[r²SCAN] Al₃O₄ [Imma], pressure: 3 GPa: computed band-gap energy = 0.00 eV
[PET-MAD-S 1.6 (machine-learned potential)] MoReS₄ [P-3m1] (remark: doubtful: it includes the strain energy of another functional's geometry): heat of formation = -0.68 eV atom⁻¹